Calculated properties

potassium iodate (R3) was studied in r2SCAN (remark: with a line 81% as strong at 720 cm⁻¹), where its dominant Raman peak position (700–1400 cm⁻¹ window) equals 751 cm⁻¹.